Simulation summary

Task: estimate the LDA result for monoclinic Sc$_{2}$CuNi$_{5}$Ge (No. 8) (remark: doubtful: it includes the strain energy of another functional's geometry).
Answer: mixing energy relative to Sc$_{2}$Ni$_{6}$Ge and Sc$_{2}$Cu$_{6}$Ge in the C2/m structure 9.289 meV per atom